DFT (PBEsol) gives the (010) surface of TiSi in Cmmm (12.3 Å film) a WF of 3.67 eV.

Experiment gives SnSe (Pnma) a work function of 3.9 eV. r2SCAN meta-GGA predicts that the (110) facet of rock-salt stannous selenide in Fm3̄m (14.7 Å thin film) has a WF of 4.20 eV.

DFT (PBEsol) gives a sheet of C (remark: doubtful) a WF of 4.33 eV.

PBE+D3(BJ) gives a 2D form of PdTa₂S₂Se₄ in Cm (1 layer thick) (remark: doubtful) a WF of 5.34 eV.

DFT (PBE) predicts that the (001) surface of W2MoSi6 in C222 (13.2 Å film) has a WF of 4.25 eV.

DFT (PBEsol) predicts that a neutral antimony-on-selenium antisite (next to 3 In and 3 Sb) in a sheet of InSbSe₃ (35 atoms/cell) (remark: doubtful) has a WF of 5.72 eV.

r2SCAN meta-GGA gives the (010) surface of PtPdSi2 in P21/m (3.6 Å film) a WF of 5.10 eV.

Measurements on WSi2 (I4/mmm) find a work function of 4.62 eV. r2SCAN meta-GGA gives the (0001) facet of hexagonal tungsten silicide (11.1 Å thin film) a WF of 4.26 eV.

DFT (PBEsol) predicts that a film, in (001) orientation, of PbBi (thickness: approx. 13 Å) has a WF of 3.92 eV.

revPBE predicts that the (112̄0) facet of zirconium sulfocarbide MAX phase in P6₃/mmc (5.1 Å thin film) has a WF of 3.01 eV.

DFT (PBE) predicts that the (11-20) surface of BaSi2 in P6/mmm (8.1 Å film) has a WF of 3.17 eV.

DFT (PBE) gives the (001) facet of Ti₂Ag in I4/mmm (18.1 Å thin film) a WF of 3.89 eV.

DFT (PBEsol) gives the (110) facet of RuGe in Pm3̄m (4.3 Å thin film) a WF of 4.73 eV.

DFT (PBEsol) gives the (110) facet of CoNiSi₂ in Pmm2 (4.3 Å thin film) a WF of 5.00 eV.

DFT (PBEsol) predicts that the (110) facet of half-Heusler MgPtSb (6.7 Å thin film) has a WF of 4.18 eV.

DFT (PBEsol) predicts that the (010) surface of CoAgAs4 in P21/c (6.0 Å film) has a WF of 4.76 eV.

AM05 predicts that the (100) facet of MoSi2-type Ti₂Pd (6.2 Å thin film) has a WF of 3.11 eV.

vdW-DF-cx predicts that a tin substitutional on antimony (site 2 of 2) in a sheet of GeSb₂Se₄ (substituted fraction x = 1/8) (remark: doubtful) has a WF of 5.61 eV.

DFT (PBE) predicts that the (101̄1) facet of AgAl in R3̄m (7.7 Å thin film) has a WF of 4.06 eV.

DFT-LDA predicts that the (001) facet of ReSTe in F4̄3m (10.0 Å thin film) has a WF of 4.84 eV.

PBE+D3(BJ) predicts that a 2D form of Janus PtSSe in P3m1 (4-layer slab) (remark: doubtful) has a WF of 5.62 eV.

r2SCAN+D3(BJ) gives the (100) surface of Zr2SiGe in Pmn21 (9.6 Å film) a WF of 3.50 eV.

In the lab, LiCoO2 (R-3m) shows a work function of 4.36 eV (p-type). RPBE gives the (112̄0) facet of layered lithium cobalt dioxide in R3̄m (4.2 Å thin film) a WF of 4.09 eV.

DFT (PBE) gives the (110) facet of Ti₂ZnSn in Pmmm (11.8 Å thin film) a WF of 4.18 eV.

DFT (PBE) gives the (010) surface of TiTaSi4 in Amm2 (5.3 Å film) a WF of 4.74 eV.

revPBE predicts that the (101̄0) facet of CoNi₂Si₆ in P3̄m1 (6.6 Å thin film) has a WF of 4.56 eV.

LDA+U gives a 2D form of CuSnO₂ in P4mm (3-layer slab) (remark: doubtful: the k-mesh, or the interpolation on it, may be too coarse) a WF of 5.34 eV.

DFT (PBEsol) gives a film, in (101) orientation, of NiFe (parent-cubic {111} orientation, thickness of about 10 Å, with replacement of the outermost iron by manganese) a WF of 4.89 eV.

DFT-LDA gives the (110) facet of MoPt2-type VNi₂ (4.1 Å thin film) a WF of 4.81 eV.

DFT (PBE) gives a film, in (112̄0) orientation, of AuAg (parent-cubic {110} orientation, thickness of about 9 Å, with replacement of the outermost silver by cadmium) a WF of 4.22 eV.

DFT (PBEsol) predicts that the (100) facet of ZrCuSn₂ in P4/nmm (6.2 Å thin film) has a WF of 4.34 eV.

DFT (PBE) predicts that a film, in (111) orientation, of Fe₃Pt (thickness: approx. 9 Å) has a WF of 4.81 eV.